Simulation summary

According to harmonic transition-state theory on optB88-vdW//rev-vdW-DF2, the reaction Ru(C6H6)(chd)* → Ru(chd)* + C6H6* on Ru(10-11) (chd: 1,3-cyclohexadiene) (remark: the same calculation in rev-vdW-DF2 missed its lab check on barriers; the path may rise further; only an estimate, as no saddle converged; further bonds break past the saddle) has a log10 of the rate constant of the forward reaction in s⁻¹ at 200 °C of 7.0, a log10 of the rate constant of the forward reaction in s⁻¹ at 300 °C of 8.0, a log10 of the rate constant of the forward reaction in s⁻¹ at 400 °C of 8.7 and a log10 of the reactive sticking coefficient at 300 °C of 0.0.

According to harmonic transition-state theory on RPBE//rev-vdW-DF2, the reaction Rh(EtCp)(cod)* → Rh(cyclo[C(CHCH3)CHCHCHCH])(cod)* + H* on Rh(111) precovered with 5.7 CO per nm² (1.57 nm² cell, cod: 1,5-cyclooctadiene) (remark: may be too fast, as any rise to the separated fragments isn't counted) has a log10 of the rate constant of the forward reaction in s⁻¹ at 200 °C of 8.1, a log10 of the rate constant of the forward reaction in s⁻¹ at 300 °C of 8.9 and a log10 of the rate constant of the forward reaction in s⁻¹ at 400 °C of 9.5.